{"formula": "gaseous BaI", "case": "name: barium monoiodide", "xc": "ωB97M-V//ωB97X-D3(BJ)", "remark": "not checked against measurements; probably a little low, as the bonds to iodine come out too short", "E(neutral) − E(anion) at the anion's equilibrium geometry [eV]": 1.06}
{"formula": "gaseous Fe(NO)", "case": "name: nitrosyliron", "xc": "ωB97M-V//ωB97X-D3(BJ)", "remark": "not checked against measurements; spin-contaminated", "E(neutral) − E(anion) at the anion's equilibrium geometry [eV]": 1.45}
{"formula": "gaseous SeOBr", "case": "name: bromooxoselenium", "xc": "ωB97M-V//ωB97X-D3(BJ)", "remark": "not checked against measurements; a ground state's spin is unsure; spin-contaminated", "E(neutral) − E(anion) at the anion's equilibrium geometry [eV]": 3.97}
{"formula": "gaseous AlH(NMe3)", "case": "name: hydrido(trimethylamine)aluminium", "xc": "CCSD(T)//ωB97X-D3(BJ)", "remark": "not checked against measurements; more diffuse functions might bind the anion more; the ion is at best metastable", "VDE (fragmented anion, loosely held together) [eV]": 0.27}
{"formula": "gaseous SnMe3F", "case": "name: fluorotrimethyltin", "xc": "PBE0-D3(BJ)//ωB97X-D3(BJ)", "remark": "not checked against measurements; the ion is at best metastable", "E(neutral) − E(anion) at the anion's equilibrium geometry [eV]": 1.50}
{"formula": "gaseous IrO2(OH)2", "case": "name: dihydroxodioxoiridium", "xc": "r2SCAN-D4//ωB97X-D3(BJ)", "remark": "not checked against measurements; the double hybrid and the other functionals disagree", "E(neutral) − E(anion) at the anion's equilibrium geometry [eV]": 4.42}
{"formula": "gaseous FeCl", "case": "name: iron monochloride", "xc": "CCSD(T)//ωB97X-D3(BJ)", "remark": "not checked against measurements", "E(neutral) − E(anion) at the anion's equilibrium geometry [eV]": 1.69}
{"formula": "gaseous Cu(acac)(NCMe)", "case": "name: (acetonitrile)(acetylacetonato)copper", "xc": "B2GP-PLYP-D3(BJ)//ωB97X-D3(BJ)", "remark": "not checked against measurements; the ion is at best metastable", "E(neutral) − E(anion) at the anion's equilibrium geometry [eV]": 0.92}
{"formula": "gaseous TaO(NH2)3", "case": "name: triamidooxotantalum", "xc": "r2SCAN-D4//ωB97X-D3(BJ)", "remark": "not checked against measurements; the ion is at best metastable", "E(neutral) − E(anion) at the anion's equilibrium geometry [eV]": 0.75}
{"formula": "gaseous Mo(NtBu)", "case": "name: (tert-butylimido)molybdenum", "xc": "ωB97M-V//ωB97X-D3(BJ)", "remark": "not checked against measurements", "E(neutral) − E(anion) at the anion's equilibrium geometry [eV]": 0.96}
{"formula": "gaseous Zr(SH)", "case": "name: (sulfanyl)zirconium", "xc": "CCSD(T)//ωB97X-D3(BJ)", "remark": "not checked against measurements", "vertical detachment energy (VDE) of the structurally rearranged anion [eV]": 1.65}
{"formula": "gaseous SiF4(NMe3)", "case": "name: tetrafluoro(trimethylamine)silicon", "xc": "PBE0-D3(BJ)//ωB97X-D3(BJ)", "remark": "not checked against measurements; the ion is at best metastable", "VDE (fragmented anion, loosely held together) [eV]": 1.66}
{"formula": "gaseous FeH2(CO)", "case": "name: carbonyldihydridoiron", "xc": "PBE0-D3(BJ)//ωB97X-D3(BJ)", "remark": "not checked against measurements", "E(neutral) − E(anion) at the anion's equilibrium geometry [eV]": 2.12}
{"formula": "gaseous BMe2(AsH3)", "case": "name: (arsine)dimethylboron", "xc": "ωB97M-V//ωB97X-D3(BJ)", "remark": "not checked against measurements", "vertical detachment energy (VDE) of the structurally rearranged anion [eV]": 3.16}
{"formula": "gaseous GaH3(NH3)", "case": "name: amminetrihydridogallium", "xc": "r2SCAN-D4//ωB97X-D3(BJ)", "remark": "not checked against measurements; the ion is at best metastable", "VDE (fragmented anion, loosely held together) [eV]": 1.29}
{"formula": "gaseous InH3(NHMe2)", "case": "name: (dimethylamine)trihydridoindium", "xc": "r2SCAN-D4//ωB97X-D3(BJ)", "remark": "not checked against measurements; the ion is at best metastable", "VDE (fragmented anion, loosely held together) [eV]": 1.56}